CoO(100) at zero adsorbate coverage, reaction Co* + MoF6(g) → [1 Mo in Co's place, with 4 F adsorbed]* + CoF2(g) at a top Co atom (originally bonded to 5 O), 1.42 nm² supercell; r²SCAN+rVV10 (remark: not checked against measurements; the new atom lies far from the old one's site); reaction energy of the conversion: -0.85 eV